{"formula": "Y3Sc3Ni", "sg": "C2/m", "xc": "DFT-r2SCAN", "average QTAIM atomic volume of Y [Å3]": 24.1, "average QTAIM atomic volume of Sc [Å3]": 24.5, "average QTAIM atomic volume of Ni [Å3]": 35.4}
{"formula": "Nb₃VMn₈", "sg": "P1, No. 1", "xc": "DFT-r2SCAN", "average QTAIM atomic volume of Nb [Å3]": 16.4, "average QTAIM atomic volume of V [Å3]": 12.8, "average QTAIM atomic volume of Mn [Å3]": 14.0}
{"formula": "K₃Cu₂O₄", "sg": "Cmcm, No. 63", "xc": "DFT-r2SCAN", "average QTAIM atomic volume of K [Å3]": 20.0, "average QTAIM atomic volume of Cu [Å3]": 13.0, "average QTAIM atomic volume of O [Å3]": 15.5}
{"formula": "Ca₃PtP₂", "sg": "Pnma, No. 62", "xc": "DFT-r2SCAN", "average QTAIM atomic volume of Ca [Å3]": 14.5, "average QTAIM atomic volume of Pt [Å3]": 26.9, "average QTAIM atomic volume of P [Å3]": 32.9}
{"formula": "Li₂PbThTe₄", "sg": "P2/m, No. 10", "xc": "r²SCAN+rVV10", "average QTAIM atomic volume of Li [Å3]": 4.4, "average QTAIM atomic volume of Pb [Å3]": 26.5, "average QTAIM atomic volume of Th [Å3]": 24.1, "average QTAIM atomic volume of Te [Å3]": 46.2}
{"formula": "La₃Ir₃Sb₄", "sg": "I4̄3d, No. 220", "xc": "DFT-r2SCAN", "average QTAIM atomic volume of La [Å3]": 21.3, "average QTAIM atomic volume of Ir [Å3]": 24.6, "average QTAIM atomic volume of Sb [Å3]": 27.6}
{"formula": "MgAu₂Al", "sg": "P4/mmm, No. 123", "xc": "DFT-r2SCAN", "average QTAIM atomic volume of Mg [Å3]": 5.8, "average QTAIM atomic volume of Au [Å3]": 27.3, "average QTAIM atomic volume of Al [Å3]": 6.8}
{"formula": "Pd₃Ag₈", "sg": "C2/m, No. 12", "xc": "DFT-r2SCAN", "average QTAIM atomic volume of Pd [Å3]": 17.2, "average QTAIM atomic volume of Ag [Å3]": 16.3}